amorphous InGaZnO4 quenched at 3 K/ps, O atom (neighbours Ga at 1.74 Å (which has 3 O), Zn at 1.95 Å (4 O), Zn at 2.00 Å (4 O); 3.03 Å from the defect) at an O vacancy (charge +2; the missing O was bonded to 1 In, 1 Ga and 1 Zn; nearest metals Zn at 2.2 Å, Ga at 2.5 Å, In at 2.7 Å, Ga at 3.2 Å and In at 3.4 Å) by r2SCAN meta-GGA (remark: such values missed their lab check; a learned potential made the glass) → C_Q (e²qQ/h) of ¹⁷O 5.72 MHz, EFG tensor asymmetry 0.70